We ran r²SCAN on substitutional Sb at a Si dangling-bond site back-bonded to three N atoms near the SiO2/Si3N4 interface (6.8 Å deep in a-Si3N4, measured from interface 1) (remark: one site in one model; one charge is only metastable; the glass itself may hold the carrier; the same calculation in HSE06 missed its lab check) and found that its transition level above valence band of amorphous Si3N4 (+1/0) is -0.30 eV.